At the r2SCAN+D4 level, Br3OP (Pmn2_1) (on the lattice of POCl3) shows a calculated smallest direct gap of 3.760 eV.
At the PBEsol+D3 level, wurtzite-kesterite Ag2S4SiZn shows a hole effective mass (harmonic mean over directions) of 0.896 m_e.
At the HSE06 level, AlC2OTi4 (P-6m2) shows an elastic stiffness coefficient c33 of 375.8 GPa, an elastic stiffness coefficient c44 of 130.3 GPa, a νH of 0.189, a longitudinal wave velocity of the polycrystalline aggregate of 9.124 km s⁻¹, a polycrystalline shear wave velocity of 5.649 km s⁻¹ and a Debye temperature (elastic) of 817.1 K.
At the PBEsol level, AsMoP (Pca2_1) (+2% biaxial strain in the (001) plane) shows an average volume per atom of 15.9 Å³/atom.
According to DSH, orthorhombic InO4V (at 10 GPa) has a calculated smallest direct gap of 6.319 eV.
At the HSE06 level, Bi3GaS3Te3 (Pm) (+2.4% biaxial strain in the (001) plane, other dimensions held) shows a calculated E_gap of 1.12 eV.
According to rMS-RPBEl, silver aluminum selenide (AgAl2Se4) (P-42m) has a ΔEf of -0.56 eV/atom.
At the PET-OMAD-S+D3(BJ) (machine-learned potential) level, phenacite-type GeO4Zn2 shows a lowest optical phonon frequency at Γ (imaginary shown as negative) of 60.53 cm-1.